Calculated properties

Task: estimate the DD-PBE0 result for O_i in amorphous InGaZnO4 generated with a cooling rate of 270 K/ps (at a site where it rests at charge 0 as a peroxide ion, with O bonded to Ga at 2.05 Å, and O bonded to Zn at 1.98 Å, In at 2.28 Å, In at 2.29 Å) (remark: a learned potential made the glass; not checked against measurements, and a related check on crystals missed; one site in one model; includes a lasting rearrangement of the glass).
Answer: transition level ε(2−/0) measured down from the CBM 1.64 eV and transition level ε(2−/0) measured from the VBM 1.86 eV